Computed values

* AuTlSe₂(100) surface (No. 119), 5.5 Å thick layer: r2SCAN+rVV10 density of electronic states g(E) within roughly 0.2 eV on either side of the Fermi level 0.711 states/eV per atom
* ordered Hf₀.₄Ti₀.₆N(001) surface (No. 71), 15.3 Å thick layer: DFT-PBEsol density of electronic states g(E) within roughly 0.2 eV on either side of the Fermi level 0.494 states/eV per atom
* WTa₂(010) surface (No. 69), 11.5 Å thick layer: DFT-PBEsol density of electronic states g(E) within roughly 0.2 eV on either side of the Fermi level 0.993 states/eV per atom
* B2 CoFe (Pm-3m), (110) surface, 8.0 Å film: DFT (r2SCAN) density of electronic states g(E) within roughly 0.2 eV on either side of the Fermi level 0.475 states/eV per atom, spin polarisation near the Fermi level -36.61 %, largest atomic spin magnetic moment 3.092 μ_B